Within r2SCAN meta-GGA, the Zn7Pt4La3 (310) surface (C2/m) is found to have a workfunction of 3.63 eV.
Within r2SCAN with independent particles and HSE06's gap, ZrCuSiAs-type ZnLaAsO (gap: HSE06, wavelength: 589, thickness: 500) is found to have a spread in the absorption edge across light polarizations of 0.59 eV, an α at λ = 589 nm of 0.03 per μm, a photovoltaic efficiency limit for an absorber thickness of 500 nm of 5.9 % and an IPA optical dielectric constant of 8.66.
Rb2SiAs2 (Ibam) was studied in r2SCAN+rVV10, where its magnetic moment per atom equals 0.00 Bohr magnetons per atom.
CrLi3O4 (Pmn2_1) was studied in r2SCAN+U, where its magnetic moment per atom equals 0.12 Bohr magnetons per atom.
FeTeSe (P2_13) was studied in r2SCAN+rVV10, where its formation energy per atom equals -0.17 eV/atom.
the Pd3Se4 (210) surface (Fd-3m) was studied in r2SCAN meta-GGA, where its specific surface energy equals 0.62 J m⁻².
YGd3O6 (R-3) was studied in r2SCAN meta-GGA, where its lowest Γ-point optical vibrational wavenumber equals 77 cm⁻¹.
Within r2SCAN+rVV10, RbCdBr3 (C2/c) is found to have a magnetic moment per atom of 0.00 Bohr magnetons per atom.